Calculated properties

Sr3AgHBrF3 (Imm2), (010) surface | r²SCAN | surface energy 0.55 J/m2
NiSc6N4 (I4/mmm), (112) surface, spin-unpolarized | r²SCAN | surface energy 1.40 J/m2